DFT results

trigonal Sc3YAl8 [P3m1] by r2SCAN+SOC => average DOS within approximately ±0.4 eV of the Fermi level 0.547 states/eV per atom